First-principles data

[PBE+U] FeGaO2Br2, sheet: net moment = 0.00 μB/atom
[PET-OMat-S (machine-learned potential)] Ru2TaN3 (space group No. 187): lowest optical phonon at the zone centre (negative if imaginary) = -182.0 cm⁻¹
[PBE] Sn2Si5Ge7 (space group No. 44), Imm2-ordered, unlike-pair fraction 43% (remark: doubtful: it includes the strain energy of another functional's geometry): energy relative to the Imm2 order with 29% unlike pairs = 0.884 meV/atom
[MACE-MPA-0 (machine-learned potential)] Ge2Ga2Se5 (space group No. 164) (remark: doubtful: it includes the strain energy of another functional's geometry): energy of formation = -0.35 eV/atom
[r2SCAN] Hf3Ge3N8 (space group No. 166) (remark: doubtful): energy of formation = -0.81 eV/atom
[rev-vdW-DF2] NiMn3N (space group No. 123), +1% axial strain in the [110] direction: net moment = 0.92 μB/atom
[PBE] ZrSn2PtSe8, sheet, +1.5% biaxial strain in its plane: electron affinity = 5.60 eV
[PBEsol] MoWTaN3 (space group No. 146), (0001)-plane biaxial strain: +4.5%: energy relative to the unstrained cell = 82.22 meV/atom, mean in-plane stress, positive in tension = 26.78 GPa